Calculated properties

formula  symmetry  theory  result
cubic PdPtCuGe  F-43m, #216  DFT-r2SCAN  electrons per atom (filled shells, Pd 4d) 9.4; band centre from the Fermi level (filled shells, Pd 4d) -3.50 eV; electrons per atom (filled shells, Pt 5d) 9.1; band centre from the Fermi level (filled shells, Pt 5d) -3.85 eV; electrons per atom (filled shells, Cu 3d) 9.8; band centre from the Fermi level (filled shells, Cu 3d) -2.77 eV
orthorhombic Sc$_6$Ir$_5$Ag  Immm, #71  DFT-r2SCAN  electrons per atom (filled shells, Sc 3d) 1.9; band centre from the Fermi level (filled shells, Sc 3d) -2.80 eV; electrons per atom (filled shells, Ir 5d) 8.1; band centre from the Fermi level (filled shells, Ir 5d) -2.98 eV; electrons per atom (filled shells, Ag 4d) 9.7; band centre from the Fermi level (filled shells, Ag 4d) -5.78 eV